{"formula": "Fe2RhCo", "sg": "Cmmm", "case": "+0.5% biaxial strain in the (100) plane", "xc": "PW91", "DOS within ~0.2 eV of EF [states/eV per atom]": 0.911, "spin polarization around the Fermi energy [%]": -62.27, "maximum site-projected spin moment [μB]": 2.936}